DFT results

HSE06, on r²SCAN+rVV10's cells run on cubic lithium zinc antimonide, plane: (1 1 1) finished: HSE06 gap's change for 1% of stretch in the plane = -219 meV